{"compound": "tetragonal MoPt3", "space_group": "I4/mmm", "method": "PBEsol", "ρ(300 K) [μΩ-cm]": 13.7}
{"compound": "L12 TaIr3", "space_group": "Pm-3m", "method": "r2SCAN", "ρ(300 K) [μΩ-cm]": 7.8}